Simulation summary

Within r2SCAN meta-GGA, the (011) surface of SrSnSiS4 (P21/m) (ending in SnS2 over SrS) is found to have a Sn surface-atom displacement along the outward normal, referenced to the slab center of -0.23 Å.

The (102) surface of EuCuOSe (P4/nmm) (ending in CuO over Se) was studied in r2SCAN meta-GGA, where its Cu surface-atom displacement along the outward normal, referenced to the slab center equals -0.60 Å and its O surface-atom displacement along the outward normal, referenced to the slab center equals 0.03 Å.

A (111) slab of Ba2TiIrO6 (Fm-3m, no. 225) (terminated by a half layer of Ir, with BaO3 beneath) was studied in r2SCAN meta-GGA, where its Ir surface-atom displacement along the outward normal, referenced to the slab center equals -0.54 Å.

A (10-1) slab of Cu2WO5 (C2/m, no. 12) (O-terminated, with O beneath) was studied in r2SCAN meta-GGA, where its O surface-atom displacement along the outward normal, referenced to the slab center equals 0.02 Å.